crystal	case	functional	remark	result
otherwise unpassivated Ge(001)-(2×1)	reaction AlCl2* → AlCl* + Cl* (decomposition of an adsorbed fragment; the group's Cl moves to a surface Ge atom that is bonded to its site, and its Al atom bonds to a surface Ge atom that is two bonds from its site) at neighbouring atoms of two dimers in one row (Ge-AlCl2 and Ge-Cl), periodic surface cell, 2.56 nm²	HSE06-D3(BJ)//r2SCAN+rVV10	r2SCAN+rVV10 missed its lab check on barriers; a higher saddle may lie on the way; a state with two lone dangling bonds may have a lower, spin-polarized form; the surface rearranged as it relaxed	activation barrier 1.25 eV; reverse barrier 0.29 eV
3C-SiC(001)-2x1, H-covered except at the site	reaction SiH3* + H* → SiH2* + H2(g) (elimination from an adsorbed fragment; the group's H leaves with the other site's H) at the two atoms of one dimer (Si-SiH3 and Si-H), periodic surface cell, 1.52 nm²	HSE06-D3(BJ)//r2SCAN+rVV10	not checked against measurements	activation barrier 2.99 eV
amorphous SiO2 with 4.1 F per nm²	etch step (*O)SiF3 + CH3F(g) → *OCH3 + SiF4(g) (CH3F breaking the last Si-O back bond; once the site has reacted with 2 HF), at the Si that starts bonded to F at 1.56, F at 1.57, F at 1.57 and O at 1.60 Å, whose 1.60 Å bond breaks, 1.45 nm² cell	RPBE//r2SCAN+rVV10	r2SCAN+rVV10 missed its lab check on barriers; one patch of a glass that a learned potential made; one site of one small amorphous model; the surface is metastable, as it has a lower form	activation energy Ea with respect to the adsorbed reactant state 3.60 eV; TS energy relative to isolated reactants 3.45 eV; ΔE‡_rev (adsorbed products → TS) 3.18 eV
otherwise clean GaN(10-10), one Al in the nearest like top site (not bonded to the site)	reaction NH3(g) + CH3* → NH2* + CH4(g) (exchange with a surface group; the molecule's H atom bonds to the surface group's C atom, and the rest of the molecule stays on the surface) at a surface Ga atom, adjacent N-H group, surface supercell of 1.32 nm²	RPBE//r2SCAN+rVV10	not checked against measurements	energy barrier measured from the adsorbed state 1.52 eV; ETS relative to separated reactants 0.16 eV; ΔE‡_rev (adsorbed products) 0.34 eV